Relaxed structures from a DFT study of an N vacancy near the interface of HfO2 on GaN(0001)

They can include metastable forms and reference structures, such as a clean host or a free molecule. Learned potentials proposed many of the starting structures, and made any amorphous part.

A periodic cell (Ga75H4Hf36N74O73, charge -2, net moment 1 μB), relaxed in r2SCAN:
262
Lattice="11.4785 0 0 -0.4415 11.47 0 0.3635 -0.1144 23.3649" pbc="T T T"
N 8.93 2.545 0.05
N 6.715 0.404 0.093
N 5.798 3.32 0.073
N 10.878 4.642 0.116
N 4.908 6.348 0.109
N 10.231 7.874 0.135
N 0.991 10.285 0.079
N 0.541 1.554 0.176
N 2.63 3.792 0.174
N 6.995 8.618 0.231
N 4.204 9.35 0.217
N 8.002 5.617 0.276
N 9.309 10.894 0.343
N 3.682 0.907 0.386
Ga 1.285 5.292 0.482
Ga 0.706 8.364 0.607
Ga 4.368 4.531 0.695
Ga 8.803 9.051 0.748
Ga 2.8 10.54 0.75
Ga 8.47 0.815 0.781
Ga 10.713 2.867 0.804
Ga 7.558 3.758 0.759
Ga 9.843 6.089 0.808
Ga 3.388 7.589 0.818
Ga 5.855 10.075 0.846
Ga 5.388 1.59 0.884
Ga 2.238 2.099 0.916
Ga 6.618 6.841 0.947
Ga -0.356 11.346 0.977
N 1.362 5.311 2.625
N 7.579 3.791 2.748
N 4.455 4.546 2.71
N 0.516 8.366 2.682
N 8.877 9.117 2.748
N 8.468 0.742 2.762
N 5.377 1.515 2.822
N 10.676 2.974 2.782
N 9.778 6.08 2.77
N 3.586 7.596 2.795
N 5.829 9.957 2.812
N 2.727 10.636 2.76
N 2.259 2.21 2.853
N 6.67 6.833 2.858
N -0.379 11.384 2.883
Ga 2.676 4.05 3.319
Ga 11.116 4.789 3.337
Ga 1.799 7.069 3.343
Ga 6.713 0.252 3.434
Ga 3.607 0.944 3.409
Ga 8.903 2.517 3.404
Ga 5.797 3.315 3.385
Ga 8.027 5.565 3.415
Ga 4.882 6.313 3.397
Ga 10.237 7.873 3.353
Ga 7.127 8.642 3.414
Ga 4.056 9.382 3.381
Ga 0.981 10.102 3.405
Ga 9.306 10.89 3.414
Ga 0.495 1.717 3.459
N 2.699 4.05 5.321
N 11.099 4.8 5.339
N 1.812 7.089 5.34
N 10.217 7.867 5.346
N 6.705 0.222 5.383
N 3.604 0.968 5.367
N 0.491 1.739 5.406
N 8.899 2.511 5.377
N 5.806 3.292 5.351
N 8.015 5.574 5.378
N 4.911 6.335 5.364
N 7.131 8.629 5.38
N 4.047 9.386 5.358
N 0.951 10.138 5.376
N 9.324 10.909 5.376
Ga 8.465 0.723 6.017
Ga 5.372 1.496 5.968
Ga 2.274 2.259 5.957
Ga 10.661 3.034 6.016
Ga 7.574 3.79 5.992
Ga 4.464 4.555 5.965
Ga 1.377 5.313 5.982
Ga 9.789 6.084 5.988
Ga 6.676 6.848 5.998
Ga 3.577 7.606 5.976
Ga 0.496 8.357 6
Ga 8.895 9.128 6.018
Ga 5.805 9.902 5.997
Ga 2.72 10.651 5.988
Ga 11.094 11.415 5.996
N 5.382 1.484 7.915
N 2.275 2.261 7.915
N 7.583 3.788 7.95
N 4.482 4.559 7.922
N 2.712 10.662 7.942
N 11.532 -0.03 7.956
N 8.466 0.713 7.975
N 10.666 3.039 8.002
N 1.376 5.32 7.966
N 9.776 6.088 7.968
N 6.675 6.86 7.97
N 3.575 7.614 7.952
N 0.483 8.368 7.972
N 8.893 9.144 7.986
N 5.8 9.902 7.954
Ga 3.611 0.989 8.527
Ga 5.803 3.268 8.531
Ga 2.724 4.037 8.54
Ga 6.689 0.207 8.591
Ga 0.529 1.742 8.589
Ga 8.889 2.495 8.588
Ga 11.093 4.837 8.639
Ga 8.004 5.583 8.586
Ga 4.899 6.343 8.585
Ga 1.816 7.107 8.601
Ga 10.194 7.865 8.648
Ga 7.123 8.652 8.631
Ga 4.039 9.396 8.591
Ga 0.937 10.168 8.564
Ga 9.349 10.918 8.649
N 6.696 0.201 10.54
N 3.632 1 10.451
N 5.811 3.255 10.46
N 2.76 4.03 10.48
N 7.978 5.58 10.543
N 4.026 9.412 10.548
N 0.928 10.189 10.502
N 0.558 1.76 10.567
N 8.886 2.476 10.56
N 4.874 6.351 10.556
N 1.793 7.111 10.589
N 10.179 7.869 10.615
N 7.112 8.678 10.586
N 9.368 10.932 10.619
N 11.099 4.853 10.66
Ga 2.363 2.259 11.13
Ga 10.666 3.022 11.082
Ga 7.544 3.775 11.073
Ga 4.521 4.526 11.126
Ga 1.468 5.273 11.145
Ga 6.662 6.893 11.138
Ga 0.462 8.442 11.131
Ga 2.701 10.712 11.089
Ga 8.434 0.669 11.202
Ga 5.383 1.491 11.152
Ga 3.56 7.652 11.196
Ga 11.575 -0.024 11.267
Ga 9.693 6.113 11.332
Ga 5.765 9.939 11.276
Ga 8.872 9.153 11.354
O 10.586 2.806 12.932
O 7.527 3.68 12.941
O 4.816 4.247 12.946
O 2.077 5.272 12.946
H 8.852 9.233 12.903
O 2.499 11.025 12.869
O 5.333 1.307 12.95
O 2.502 2.381 13.016
O 6.423 6.927 12.977
O 0.614 8.628 13.003
O 0.325 0.091 13.129
O 8.291 0.626 13.128
O 9.239 6.221 13.112
O 3.387 7.88 13.072
O 5.628 9.932 13.131
Hf 1.526 7.044 13.896
Hf 0.69 1.952 14.003
Hf 8.823 2.478 13.959
Hf 6.466 5.133 14.091
Hf 3.902 0.855 14.17
Hf 5.154 8.079 14.168
Hf 3.376 4.37 14.364
Hf 1.232 10.203 14.358
O 4.718 6.072 14.603
O 11.439 5.998 14.705
Hf 6.9 11.111 14.705
O 6.841 9.024 14.983
O 8.971 4.108 15.106
Hf 9.434 6.183 15.064
O 1.854 0.808 15.152
O 1.504 3.446 15.182
O 3.086 10.482 15.175
O 10.47 1.834 15.365
O 2.423 5.917 15.431
O 5.562 0.444 15.532
O 3.963 2.566 15.463
O 1.506 8.29 15.465
O 7.769 1.721 15.574
O 7.433 6.327 15.588
O 6.022 4.112 15.745
O -0.147 10.143 15.823
O 8.571 10.737 15.882
O 4.338 8.439 16.09
O 9.684 7.941 16.263
Hf 0.704 4.956 16.367
Hf 10.749 0.196 16.695
Hf 5.965 2.276 16.727
Hf 7.837 8.869 16.683
O 10.02 5.244 16.912
Hf 3.011 7.209 16.942
Hf 4.21 10.453 16.861
Hf 9.356 3.143 16.985
Hf 2.505 2.259 17.077
O 6.257 10.247 17.111
O 4.603 5.843 17.266
Hf -0.002 8.614 17.253
O 2.396 4.378 17.426
Hf 6.593 5.495 17.444
O 11.454 3.47 17.495
O 0.708 6.625 17.534
O 0.881 1.129 17.582
O 7.501 3.512 17.614
O 3.602 0.591 17.666
O 2.032 8.976 17.845
O 6.859 7.545 17.901
O 9.807 1.427 18.061
O 4.456 2.947 18.109
O 10.613 10.236 18.225
O 6.113 0.968 18.346
O 8.164 9.623 18.695
O 4.429 9.861 18.827
Hf 3.699 4.873 18.919
Hf 10.367 5.734 18.892
O 8.407 5.877 18.862
O 3.196 6.912 18.963
O 10.417 7.745 19.121
Hf 11.594 2.28 19.197
Hf 6.352 10.633 19.197
O 2.251 2.548 19.27
O 5.799 4.999 19.291
Hf 4.31 1.3 19.604
O 10.113 3.75 19.55
Hf 7.854 7.666 19.741
Hf 2.867 8.931 19.709
Hf 9.624 10.527 19.979
O 1.815 5.071 20.299
O 11.347 0.648 20.376
O 2.314 10.719 20.368
O 8.335 0.211 20.456
O 6.372 8.959 20.47
O 5.688 0.146 20.741
O 5.575 2.59 20.66
O 1.292 7.869 20.731
O 9.021 8.773 21.023
O 4.022 4.739 21.125
O 10.223 5.895 21.065
O 0.315 3.018 21.229
Hf 6.151 4.517 21.184
O 6.933 6.516 21.207
O 3.924 7.935 21.212
O 7.955 3.471 21.265
O 11.152 9.916 21.254
O 2.988 1.525 21.372
Hf 10.846 7.89 21.374
Hf 7.075 1.419 21.527
Hf 2.288 3.411 21.504
Hf 1.45 -0.017 21.635
Hf 2.517 6.502 21.574
Hf 10.018 3.922 21.656
Hf 5.723 8.039 22.12
H 4.002 0.916 22.735
H 8.255 5.745 22.652
H 9.78 10.774 22.697

A periodic cell (Ga75H4Hf36N74O73, charge +1), relaxed in r2SCAN:
262
Lattice="11.4785 0 0 -0.4415 11.47 0 0.3635 -0.1144 23.3649" pbc="T T T"
N 6.703 0.443 0.089
N 8.889 2.591 0.071
N 5.75 3.444 0.079
N 4.749 6.464 0.088
N 10.335 7.889 0.101
N 0.997 10.311 0.096
N 0.565 1.617 0.157
N 2.596 3.94 0.248
N 7.008 8.659 0.195
N 4.171 9.403 0.197
N 3.654 1.016 0.309
N 10.815 4.691 0.265
N 7.96 5.68 0.26
N 9.322 10.946 0.314
Ga 1.158 5.178 0.693
Ga 0.679 8.464 0.749
Ga 8.846 9.088 0.716
Ga 2.802 10.64 0.746
Ga 8.457 0.848 0.806
Ga 10.66 2.882 0.849
Ga 7.517 3.818 0.792
Ga 4.348 4.626 0.753
Ga 5.375 1.676 0.851
Ga 9.786 6.16 0.86
Ga 6.564 6.895 0.946
Ga 3.36 7.711 0.866
Ga 5.836 10.11 0.855
Ga 2.241 2.189 0.951
Ga -0.345 11.399 0.984
N 4.436 4.611 2.736
N 1.329 5.369 2.684
N 0.496 8.431 2.741
N 8.872 9.156 2.713
N 2.723 10.701 2.743
N 8.455 0.779 2.761
N 5.363 1.568 2.785
N 10.66 3.004 2.807
N 7.562 3.838 2.756
N 9.743 6.142 2.801
N 6.635 6.881 2.84
N 3.555 7.656 2.811
N 5.815 9.997 2.798
N 2.249 2.264 2.864
N -0.388 11.437 2.876
Ga 6.694 0.296 3.429
Ga 3.606 0.998 3.423
Ga 8.881 2.553 3.425
Ga 5.779 3.361 3.398
Ga 2.671 4.095 3.371
Ga 11.062 4.828 3.384
Ga 7.992 5.614 3.436
Ga 4.857 6.374 3.43
Ga 1.781 7.133 3.4
Ga 10.211 7.926 3.399
Ga 7.121 8.687 3.409
Ga 4.042 9.441 3.401
Ga 0.979 10.174 3.435
Ga 9.298 10.928 3.415
Ga 0.485 1.759 3.489
N 5.793 3.323 5.35
N 2.688 4.083 5.34
N 6.694 0.252 5.369
N 3.599 1.002 5.367
N 0.486 1.77 5.419
N 8.887 2.541 5.381
N 11.083 4.831 5.357
N 7.997 5.607 5.384
N 4.899 6.373 5.375
N 1.802 7.12 5.363
N 10.206 7.902 5.364
N 7.125 8.66 5.364
N 4.037 9.419 5.36
N 0.948 10.176 5.386
N 9.318 10.936 5.367
Ga 11.527 -0.026 6.007
Ga 8.456 0.748 6.013
Ga 5.368 1.525 5.973
Ga 2.269 2.286 5.977
Ga 10.65 3.059 6.032
Ga 7.561 3.819 5.999
Ga 4.459 4.588 5.98
Ga 1.364 5.343 6.006
Ga 9.771 6.117 6.005
Ga 6.665 6.885 6.012
Ga 3.57 7.641 6
Ga 0.487 8.392 6.017
Ga 8.881 9.161 6.029
Ga 5.8 9.93 5.997
Ga 2.718 10.686 6.002
N 5.385 1.497 7.911
N 2.277 2.273 7.925
N 7.58 3.802 7.949
N 4.481 4.576 7.927
N 5.801 9.911 7.947
N 2.714 10.675 7.947
N 11.532 -0.017 7.958
N 8.467 0.725 7.966
N 10.667 3.052 8.009
N 1.376 5.335 7.975
N 9.772 6.105 7.973
N 6.669 6.878 7.973
N 3.573 7.627 7.964
N 0.481 8.381 7.978
N 8.886 9.157 7.986
Ga 3.618 1.001 8.525
Ga 5.799 3.281 8.527
Ga 2.725 4.051 8.545
Ga 6.692 0.214 8.575
Ga 0.53 1.751 8.59
Ga 8.887 2.507 8.578
Ga 11.091 4.852 8.637
Ga 7.998 5.598 8.581
Ga 4.899 6.355 8.597
Ga 1.815 7.121 8.61
Ga 10.191 7.883 8.647
Ga 7.121 8.662 8.639
Ga 4.044 9.407 8.593
Ga 0.936 10.178 8.562
Ga 9.349 10.927 8.641
N 3.65 0.993 10.45
N 6.709 0.188 10.52
N 5.811 3.253 10.454
N 2.766 4.027 10.485
N 7.978 5.58 10.532
N 0.934 10.18 10.497
N 0.566 1.751 10.574
N 8.892 2.477 10.555
N 4.879 6.346 10.57
N 1.799 7.108 10.601
N 10.183 7.875 10.611
N 7.116 8.666 10.596
N 4.036 9.405 10.552
N 9.378 10.923 10.607
N 11.107 4.853 10.654
Ga 7.545 3.778 11.043
Ga 5.407 1.483 11.124
Ga 2.379 2.251 11.108
Ga 10.675 3.024 11.055
Ga 4.526 4.52 11.132
Ga 1.474 5.268 11.14
Ga 6.669 6.881 11.148
Ga 0.466 8.435 11.126
Ga 2.706 10.702 11.059
Ga 11.58 -0.042 11.247
Ga 8.446 0.661 11.159
Ga 3.568 7.648 11.195
Ga 9.7 6.112 11.293
Ga 5.775 9.932 11.266
Ga 8.876 9.151 11.352
O 2.504 10.985 12.849
O 5.434 1.241 12.928
O 10.604 2.789 12.915
O 7.505 3.653 12.914
O 2.102 5.253 12.95
H 8.844 9.252 12.906
O 2.54 2.311 13
O 4.818 4.205 12.96
O 6.417 6.862 12.999
O 0.633 8.603 13.007
O 0.341 0.031 13.128
O 8.336 0.594 13.092
O 9.239 6.227 13.065
O 3.404 7.855 13.09
O 5.669 9.905 13.134
Hf 0.703 1.895 13.922
Hf 8.827 2.467 13.874
Hf 1.546 7.019 13.888
Hf 3.98 0.768 14.087
Hf 6.458 5.073 14.107
Hf 5.152 8.004 14.183
Hf 1.245 10.158 14.34
Hf 3.368 4.32 14.359
O 4.718 6.013 14.636
Hf 6.934 11.034 14.598
O 11.439 5.964 14.67
O 8.938 4.096 15.029
Hf 9.423 6.191 14.998
O 6.838 8.981 14.99
O 1.455 3.409 15.072
O 3.119 10.42 15.138
O 1.887 0.798 15.175
O 10.493 1.821 15.359
O 4.054 2.453 15.374
O 2.423 5.897 15.436
O 5.635 0.326 15.517
O 7.777 1.709 15.527
O 1.468 8.261 15.487
O 7.426 6.302 15.599
O 5.991 4.075 15.815
O -0.103 10.172 15.835
O 8.589 10.716 15.902
O 4.302 8.334 16.133
O 9.717 7.941 16.221
Hf 0.696 4.893 16.286
Hf 10.734 0.195 16.696
Hf 6.079 2.174 16.668
Hf 7.851 8.81 16.679
Hf 2.571 2.028 16.847
O 9.94 5.276 16.824
Hf 4.254 10.339 16.816
Hf 9.356 3.117 16.882
Hf 2.976 7.088 17.01
O 2.477 4.111 17.172
Hf 0.009 8.562 17.184
O 6.28 10.123 17.168
O 4.578 5.822 17.349
Hf 6.629 5.45 17.449
O 0.773 6.535 17.474
O 7.537 3.435 17.583
O 11.309 3.64 17.615
O 3.554 0.373 17.652
O 0.922 1.302 17.7
O 6.89 7.491 17.939
O 2.079 8.848 17.901
O 9.821 1.447 18.03
O 4.267 2.622 18.185
O 10.714 10.227 18.214
O 6.165 0.91 18.336
O 8.269 9.547 18.678
Hf 3.73 4.512 18.754
Hf 10.329 5.614 18.805
O 8.372 5.784 18.846
O 4.438 9.93 18.876
O 2.954 6.497 19.122
O 10.496 7.635 19.067
O 5.799 4.712 19.212
Hf 6.463 10.554 19.173
Hf 11.567 2.428 19.27
Hf 4.399 0.975 19.614
O 1.848 3.626 19.569
O 10.032 3.748 19.67
Hf 2.808 9.119 19.736
Hf 7.927 7.591 19.759
Hf 9.72 10.499 19.948
O 8.414 0.16 20.421
O 11.383 0.686 20.375
O 2.415 10.881 20.389
O 6.495 8.925 20.455
O 5.547 2.416 20.735
O 5.802 -0.006 20.766
O 1.432 7.902 20.782
O 3.881 4.648 20.941
O 10.151 5.924 21.048
O 9.137 8.737 20.998
O 2.837 1.649 21.113
Hf 6.128 4.343 21.135
Hf 2.896 6.488 21.124
O 4.027 8.129 21.076
O 6.832 6.446 21.171
O 11.281 9.901 21.171
O 7.912 3.408 21.257
Hf 10.943 7.829 21.309
O 11.635 3.014 21.378
Hf 7.151 1.32 21.509
Hf 1.414 0.068 21.645
Hf 2.11 3.463 21.608
Hf 9.926 3.976 21.73
O 1.54 5.487 22.066
Hf 5.781 8.082 22.107
H 8.195 5.808 22.637
H 3.993 1.028 22.661
H 9.762 10.86 22.665

A periodic cell (Ga75H4Hf36N74O73, charge +4, net moment 1 μB), relaxed in r2SCAN:
262
Lattice="11.4785 0 0 -0.4415 11.47 0 0.3635 -0.1144 23.3649" pbc="T T T"
N 10.298 7.918 0.041
N 0.994 10.342 0.04
N 6.742 0.464 0.059
N 0.641 1.799 0.131
N 8.988 2.705 0.136
N 5.793 3.489 0.098
N 2.609 4.128 0.129
N 11.134 4.802 0.092
N 8.066 5.679 0.223
N 4.91 6.494 0.203
O 1.906 7.087 0.232
N 7.026 8.681 0.159
N 4.178 9.432 0.179
N 9.371 11.027 0.23
N 3.676 1.091 0.26
Ga 8.847 9.155 0.647
Ga 4.438 4.679 0.744
Ga 0.514 8.566 0.703
Ga 2.824 10.692 0.699
Ga 8.504 0.93 0.767
Ga 5.426 1.721 0.823
Ga 7.546 3.861 0.811
Ga 9.892 6.149 0.773
Ga 5.865 10.123 0.809
Ga 0.131 0.075 0.897
Ga 10.73 3.047 0.866
Ga 1.308 5.295 0.939
Ga 2.332 2.302 0.959
Ga 6.697 6.923 0.957
Ga 3.679 7.757 0.963
N 8.501 0.828 2.723
N 4.474 4.648 2.739
N 9.82 6.153 2.732
N 0.549 8.465 2.666
N 8.922 9.206 2.658
N 2.756 10.748 2.698
N 0.102 0.04 2.797
N 5.406 1.602 2.759
N 2.312 2.336 2.847
N 10.716 3.087 2.805
N 7.604 3.879 2.764
N 1.398 5.402 2.828
N 6.712 6.919 2.849
N 3.604 7.701 2.849
N 5.857 10.032 2.766
Ga 10.246 7.955 3.347
Ga 6.743 0.332 3.397
Ga 3.654 1.036 3.404
Ga 8.93 2.594 3.41
Ga 5.823 3.392 3.394
Ga 2.75 4.133 3.449
Ga 8.063 5.648 3.427
Ga 4.932 6.402 3.441
Ga 1.828 7.199 3.43
Ga 7.174 8.737 3.39
Ga 4.087 9.511 3.402
Ga 1.008 10.228 3.384
Ga 9.349 10.978 3.368
Ga 0.535 1.817 3.466
Ga 11.107 4.878 3.451
N 6.732 0.286 5.341
N 3.63 1.034 5.345
N 5.831 3.354 5.343
N 10.245 7.931 5.317
N 7.164 8.7 5.344
N 0.978 10.21 5.338
N 9.362 10.973 5.326
N 0.53 1.808 5.394
N 8.933 2.572 5.365
N 2.734 4.112 5.384
N 11.12 4.868 5.391
N 8.048 5.641 5.373
N 4.94 6.405 5.376
N 1.837 7.167 5.371
N 4.071 9.462 5.35
Ga 11.563 0.012 5.988
Ga 8.493 0.779 5.992
Ga 5.4 1.554 5.96
Ga 2.305 2.312 5.991
Ga 10.688 3.086 6.038
Ga 7.603 3.849 5.988
Ga 4.507 4.621 5.999
Ga 1.404 5.383 6.025
Ga 9.807 6.16 6.016
Ga 6.71 6.922 5.998
Ga 3.609 7.682 6
Ga 0.512 8.437 6.008
Ga 8.922 9.199 5.999
Ga 5.837 9.97 5.985
Ga 2.74 10.723 5.992
N 11.565 0.007 7.938
N 8.495 0.744 7.944
N 5.405 1.514 7.894
N 2.307 2.291 7.931
N 7.611 3.82 7.936
N 4.511 4.597 7.934
N 5.826 9.933 7.932
N 2.734 10.7 7.935
N 10.703 3.07 8.005
N 1.408 5.356 7.981
N 9.804 6.131 7.971
N 6.698 6.902 7.953
N 3.599 7.65 7.955
N 0.507 8.408 7.963
N 8.919 9.179 7.956
Ga 3.646 1.018 8.541
Ga 5.829 3.292 8.521
Ga 6.717 0.236 8.565
Ga 0.563 1.767 8.603
Ga 8.925 2.522 8.568
Ga 2.755 4.068 8.559
Ga 11.123 4.87 8.644
Ga 8.027 5.62 8.568
Ga 4.931 6.378 8.594
Ga 1.841 7.141 8.611
Ga 10.22 7.907 8.647
Ga 7.155 8.681 8.623
Ga 4.067 9.427 8.586
Ga 0.962 10.196 8.569
Ga 9.383 10.944 8.624
N 5.824 3.256 10.44
N 6.715 0.206 10.504
N 3.665 1.008 10.463
N 8.922 2.486 10.54
N 2.784 4.035 10.497
N 7.995 5.596 10.509
N 4.041 9.415 10.537
N 0.948 10.187 10.503
N 0.592 1.763 10.581
N 4.893 6.361 10.556
N 1.812 7.112 10.59
N 10.201 7.889 10.603
N 7.137 8.679 10.573
N 9.402 10.931 10.582
N 11.128 4.864 10.652
Ga 7.564 3.791 10.995
Ga 8.461 0.665 11.12
Ga 2.396 2.267 11.143
Ga 10.701 3.037 11.066
Ga 4.547 4.534 11.123
Ga 6.682 6.895 11.136
Ga 0.483 8.438 11.14
Ga 2.719 10.717 11.07
Ga 5.418 1.498 11.155
Ga 1.492 5.278 11.154
Ga 3.572 7.657 11.189
Ga 5.784 9.941 11.232
Ga 11.593 -0.025 11.253
Ga 9.714 6.124 11.277
Ga 8.891 9.167 11.344
O 10.622 2.8 12.927
O 7.494 3.632 12.851
O 4.824 4.192 12.947
H 8.845 9.27 12.896
O 2.481 11.003 12.854
O 8.323 0.575 13.038
O 5.387 1.248 12.959
O 2.099 5.216 12.982
O 9.238 6.222 13.042
O 6.393 6.837 12.975
O 0.634 8.554 13.023
O 0.33 0.052 13.134
O 2.542 2.346 13.058
O 3.369 7.832 13.077
O 5.648 9.906 13.085
Hf 8.811 2.441 13.793
Hf 1.525 6.967 13.94
Hf 0.711 1.895 13.977
Hf 3.929 0.766 14.134
Hf 6.485 5.05 14.06
Hf 5.097 7.953 14.17
Hf 1.225 10.139 14.326
Hf 3.393 4.296 14.362
Hf 6.869 10.977 14.502
O 4.707 5.99 14.629
O 11.436 5.898 14.694
O 6.775 8.934 14.921
O 8.808 4.078 14.971
Hf 9.422 6.159 14.97
O 3.083 10.383 15.131
O 1.833 0.746 15.203
O 1.513 3.324 15.259
O 7.75 1.659 15.444
O 10.448 1.821 15.355
O 5.601 0.272 15.469
O 4.03 2.417 15.532
O 2.409 5.796 15.511
O 1.455 8.2 15.53
O 7.408 6.297 15.581
O 5.955 4.027 15.73
O 11.303 10.088 15.769
O 8.522 10.635 15.819
O 4.251 8.303 16.126
O 9.651 7.874 16.198
Hf 0.673 4.845 16.379
Hf 6.092 2.1 16.547
Hf 10.613 0.064 16.563
Hf 7.747 8.675 16.608
Hf 9.292 3.109 16.779
O 9.944 5.157 16.752
Hf 4.196 10.324 16.816
Hf 2.48 2.076 16.99
Hf 2.932 7.093 17.029
O 6.231 10.072 17.113
Hf -0.049 8.511 17.175
O 4.504 5.704 17.346
Hf 6.547 5.369 17.375
O 7.494 3.348 17.489
O 0.66 6.499 17.531
O 2.248 4.139 17.575
O 3.458 0.338 17.662
O 0.794 1.267 17.744
O 11.241 3.617 17.776
O 6.776 7.398 17.894
O 9.637 1.327 17.955
O 1.915 8.807 17.966
O 10.585 10.176 18.127
O 5.968 0.855 18.252
O 3.845 2.629 18.556
O 8.183 9.41 18.608
O 8.319 5.7 18.725
Hf 10.278 5.474 18.787
O 4.362 9.691 18.808
Hf 3.709 4.687 18.946
O 5.81 4.5 19.109
O 3.083 6.73 19.113
O 10.309 7.546 19.071
Hf 6.355 10.421 19.112
Hf 11.069 2.081 19.165
Hf 4.253 0.91 19.581
O 9.724 3.624 19.59
Hf 7.908 7.485 19.652
Hf 2.828 8.78 19.753
Hf 9.604 10.296 19.889
O 8.323 0.009 20.317
O 11.186 0.477 20.436
O 6.412 8.781 20.359
O 2.494 10.676 20.429
O 1.897 4.687 20.551
O 5.268 11.331 20.682
O 5.417 2.304 20.827
O 2.485 1.62 20.888
O 1.359 7.556 20.942
O 11.353 9.667 20.913
Hf 6.141 4.233 21.048
O 10.132 5.775 20.991
O 9.037 8.658 21.012
O 4.289 5.003 21.052
O 11.387 2.859 21.169
O 6.927 6.344 21.159
Hf 10.849 7.699 21.234
O 7.878 3.116 21.259
O 3.956 7.855 21.257
Hf 7.05 1.145 21.42
Hf 0.956 11.273 21.463
Hf 9.747 3.859 21.625
Hf 2.778 6.263 21.561
Hf 1.735 3.174 21.833
Hf 5.828 7.942 22.033
H 4.043 1.101 22.612
H 8.235 5.821 22.61
H 9.754 11 22.58
